Simulation summary

Crystal & Symmetry & Method & Refractive index anisotropy (Δn) & Optical refractive index \\
\hline
HgTeI & No. 12 & r2SCAN, of the electrons alone, at long wavelengths & 0.660 & 2.935 \\